Computed values

CoNiCu$_2$Al$_6$ (space group P3m1, #156), (11$\bar{2}$0) surface plane, film thickness 6.1 Å / PBEsol / surface energy: 1.71 J/m²
PdPb$_2$ (space group I4/mcm, #140) / r2SCAN / lattice constant a: 6.946 Å / lattice constant c: 5.897 Å [lab value: a = 6.849, c = 5.833 Å (CuAl2 type, X-ray diffraction)]
CdHg$_2$S$_3$ (space group P3m1, #156), (11$\bar{2}$0) surface plane, film thickness 8.3 Å / LDA / electron affinity: 4.83 eV
V$_2$Te$_3$ (space group R$\bar{3}$, #148) / PET-OMat-S (machine-learned potential) / volume: 25.0 Å³ per atom